| Crystal | Symmetry | Theory | Volume per atom [A^3/atom] |
|---|---|---|---|
| V2SbO6 | P42/mnm | r²SCAN+U | 10.6 |